Simulation summary

Task: estimate the DD-PBE0 on HSE06 geometries result for a pair made of a substitutional Ga impurity at the Al site and a substitutional Hf impurity at the Al site in theta-aluminum oxide (C2/m, No. 12) (charge 0, spin 1/2, on the Al site with 4 O at a mean 1.77 Å and the Al site with 6 O at a mean 1.93 Å, about C1 symmetry, nucleus: Al with 6 O at 1.79 to 2.01 Å, 3.06 Å from the atom with the most spin) (remark: this charge is never the stable one; the isotropic part lacks core polarization).
Answer: isotropic ²⁷Al hyperfine coupling a 60.1 MHz and axial ²⁷Al hyperfine coupling b (A∥ = a + 2b) 2.32 MHz

Task: estimate the r²SCAN on HSE06 geometries result for a pair made of a substitutional Hf impurity at the Al site and a substitutional Hf impurity at the Al site in 2H-aluminum nitride (charge -1, spin 1/2, about Cs symmetry, nucleus: Al with 4 N at 1.85 to 1.91 Å, 3.34 Å from the atom with the most spin, mean of 2 alike) (remark: the isotropic part lacks core polarization).
Answer: isotropic ²⁷Al hyperfine coupling a 5.09 MHz and axial ²⁷Al hyperfine coupling b (A∥ = a + 2b) 0.32 MHz